Calculated properties

r²SCAN run on CoAl3O6 (space group Cm) finished: magnetic moment = 0.0 μB/atom
r²SCAN run on AcCsO7Ta2 (space group P4/mmm) finished: magnetic moment = 0.0 μB/atom
r²SCAN run on CaIn (space group I4/mmm) finished: magnetic moment = 0.0 μB/atom
r²SCAN run on Ba3O12Sc2W2 (space group Pn-3m) finished: magnetic moment = 0.0 μB/atom
r2SCAN+rVV10 run on BaB2S (space group P4/nmm) finished: magnetic moment = 0.0 μB/atom
HSE06 run on As4Ba2GaTa (space group I-4) finished: magnetic moment = 0.0 μB/atom
r²SCAN run on Cr2Na2O7 (space group P-1) finished: magnetic moment = 0.0 μB/atom
HSE06 run on AuInSe4Zn2 (space group I-42m) finished: magnetic moment = 0.0 μB/atom
HSEsol run on LiO5Sr2Ta (space group Imma) finished: magnetic moment = 0.0 μB/atom
r2SCAN+rVV10 run on As2Cd2Sr (space group P63/mmc) finished: magnetic moment = 0.0 μB/atom
r2SCAN+rVV10 run on Sb2ScZnZr4 (space group I4/mcm) finished: magnetic moment = 0.0 μB/atom
revTPSS run on Zn4Zr (space group Fm-3m) finished: magnetic moment = 0.0 μB/atom
r²SCAN run on As4CoMn4 (space group I4/m) finished: magnetic moment = 0.0 μB/atom
r²SCAN run on Al3B5Ga (space group P-3m1) finished: magnetic moment = 0.0 μB/atom
r²SCAN run on V6CN (space group P42nm) finished: magnetic moment = 0.0 μB/atom
r2SCAN+rVV10 run on ordered MgSn0.5Ge0.5P2 (space group Pc) finished: magnetic moment = 0.0 μB/atom
r²SCAN run on MgPdTb (space group P-62m) (remark: 4f moments left out) finished: magnetic moment = 0.0 μB/atom
r²SCAN run on ClGeHSi (space group P3m1) finished: magnetic moment = 0.0 μB/atom
r²SCAN run on Al2As2Ni15Zn12 (space group R-3m) (remark: the magnetic order is undecided) finished: magnetic moment = 0.1 μB/atom
r²SCAN run on AsBa8Bi3Se2 (space group P1) finished: magnetic moment = 0.0 μB/atom
r2SCAN+rVV10 run on AcSiSe3 (space group P21/c) finished: magnetic moment = 0.0 μB/atom
r²SCAN run on Nd2Te3O12 (space group C2/c) (remark: 4f moments left out) finished: magnetic moment = 0.0 μB/atom
r²SCAN run on LiN5Ta2Ti2 (space group R-3m) finished: magnetic moment = 0.0 μB/atom
r2SCAN+rVV10 run on LiAs3O8 (space group C2/c) finished: magnetic moment = 0.0 μB/atom